Simulation summary

We ran r²SCAN+rVV10 on the band of the antisymmetric C-H stretch of CH3 bonded to C (4 modes per cell) at the reacting site after the step O-HfCl3* + iPrOH → O-HfCl2(OiPr)* + HCl (earlier: HfCl4 binds at O-H and loses Cl as HCl) on Q³ α-cristobalite SiO2(101) surface (4.9 SiOH nm⁻²) (1.6 nm² cell) (remark: such values missed their lab check in r2SCAN+rVV10; the product may have lower forms) and found that its harmonic wavenumber of the band's lowest mode is 3094 cm-1 and its harmonic wavenumber of the band's highest mode is 3113 cm-1.

When the band of the Hf-F stretch of F bonded to three Hf (mixed with the skeletal bend at Hf bonded to four F and three O; skeletal bend at Hf bonded to five F and three O; 3 modes per cell) on fluorinated monoclinic HfO2(-111), with 18.3 F per nm² (1.3 nm² cell) is calculated with r²SCAN+rVV10 (remark: such values missed their lab check in r2SCAN+rVV10; less sure, as it couples to atoms that were held), the harmonic wavenumber of the band's lowest mode is 357 cm-1 and the harmonic wavenumber of the band's highest mode is 361 cm-1.

When the band of the bend of OH bonded to Ga and In (mixed with the bend of OH bonded to two Zn; the 3rd highest in wavenumber of 3 such; 2 modes per cell) at the reacting site before the step O-H* + O-SiH2(NEt2)* → (O)2SiH2* + HNEt2 (earlier: SiH2(NEt2)2 binds at O-H and loses NEt2 as HNEt2) on amorphous InGaZnO4 with 6.9 OH/nm² (1.2 nm² cell) is calculated with r²SCAN+rVV10 (remark: such values missed their lab check in r2SCAN+rVV10; one small patch, and a learned potential made the glass), the harmonic wavenumber of the band's lowest mode is 742 cm-1, the harmonic wavenumber of the band's highest mode is 771 cm-1, the harmonic wavenumber (as seen by a field normal to the surface) is 753 cm-1 and the harmonic wavenumber (as seen by a field parallel to the surface) is 760 cm-1.

When the band of the rock of CH3 bonded to N (the 2nd highest in wavenumber of 3 such; 2 modes per cell) at the reacting site after the step SiMe3(NMe2) → SiMe3* + NMe2* on bare β-Si3N4(0001) (1.5 nm² cell) is calculated with r²SCAN+rVV10 (remark: such values missed their lab check in r2SCAN+rVV10; the product may have lower forms), the harmonic wavenumber of the band's lowest mode is 1119 cm-1 and the harmonic wavenumber of the band's highest mode is 1152 cm-1.

When the band of the rock of CH3 bonded to C (mixed with the twist of CH2 bonded to C and Zn; wag of CH2 bonded to C and Zn; the 4th highest in wavenumber of 4 such; 2 modes per cell) at the reacting site before the step ZnEt* → Zn* + Et* (earlier: ZnEt2 dissociates at its bond to Et) on clean Ru(0001) (1.0 nm² cell) is calculated with r²SCAN+rVV10 (remark: such values missed their lab check in r2SCAN+rVV10), the harmonic wavenumber of the band's lowest mode is 904 cm-1 and the harmonic wavenumber of the band's highest mode is 936 cm-1.

We ran r²SCAN+rVV10 on the band of the bend of OH bonded to Si (4 modes per cell) at the reacting site after the step O-H* + SiMe3(NMe2) → O-SiMe3* + HNMe2 on fully OH-passivated Si(111) (one group on each first-layer atom) (1.2 nm² cell) (remark: an idealized termination; the product may have lower forms) and found that its harmonic wavenumber of the band's lowest mode is 901 cm-1 and its harmonic wavenumber of the band's highest mode is 937 cm-1.